Calculated properties

AlBr on Mo(111)
functional: detailed balance with unit sticking on optB88-vdW//rev-vdW-DF2
remark: the same calculation in rev-vdW-DF2 missed its lab check on binding energies; some starts fell apart, so it may be short-lived
log10 of the desorption rate constant in s⁻¹ at 200 °C: -20.6
log10 of the desorption rate constant in s⁻¹ at 300 °C: -14.2
log10 of the desorption rate constant in s⁻¹ at 400 °C: -9.8